First-principles data

| Formula | Space group | Case | Functional | Remark | Substitutional energy [eV] |
|---|---|---|---|---|---|
| Heusler NbCo2Al | - | substitutional Fe on the Co site, 1 out of 16 | r²SCAN | doubtful | 0.63 |
| K3PtH5 | P4/mbm | Au substituting for Pt, 1 in 4 | HSE | doubtful: it includes the strain energy of another functional's geometry | 2.87 |
| ScGaN2 | P3m1 | Sn substituting for Ga, 1 in 9 | GGA-PBEsol | - | 1.94 |
| NiAs-type MgTe | P63/mmc | Bi substituting for Mg, 1 in 24 | GGA-PBEsol | doubtful | 2.42 |
| YbPt3 | Pm-3m | Co substituting for Pt, 1 in 24 | MACE-MPA-0 (machine-learned potential) | - | 0.94 |
| mercury(II) cyanamide | P21/c | substitutional Ge on the N site (3-fold site), 1 out of 16 | HSE | doubtful: it includes the strain energy of another functional's geometry | 1.32 |
| HfTi4C2N3 | I4mm | substitutional Nb on the Hf site, 1 out of 5 | GGA-PBEsol | - | 1.12 |
| PbSn3Te4 | Cmmm | substitutional As on the Te site (next to 2 Pb and 4 Sn), 1 out of 16 | HSE | - | 0.94 |
| Al3PAs2 | P63mc | Se substituting for As (site 1 of 2), 1 in 16 | GGA-PBEsol | doubtful | 0.37 |
| Y8C3NS4 | R-3m | substitutional Te on the S site (site 2 of 2), 1 out of 8 | r2SCAN+rVV10+SOC | doubtful: it includes the strain energy of another functional's geometry | 2.72 |
| Pt5AlSi | P4/mmm | substitutional Cd on the Al site, 1 out of 4 | GGA-PBEsol | doubtful | 2.18 |
| CuPtF6 | R-3 | substitutional Rh on the Pt site, 1 out of 4 | r2SCAN+D3(BJ)-ATM | doubtful: it includes the strain energy of another functional's geometry | -1.54 |
| TaIr | I41/amd | substitutional Ti on the Ta site, 1 out of 18 | vdW-DF-cx | doubtful: it includes the strain energy of another functional's geometry | -0.58 |
| CoPSe | P21/c | S substituting for P, 1 in 8 | LDA | doubtful: it includes the strain energy of another functional's geometry | 0.24 |
| Rb2SnAs2 | Ibam | substitutional Ge on the As site, 1 out of 12 | r²SCAN | - | 1.37 |
| Na3InSb2 | P21/c | substitutional Ge on the Sb site (site 3 of 4), 1 out of 16 | GGA-PBEsol | - | 1.14 |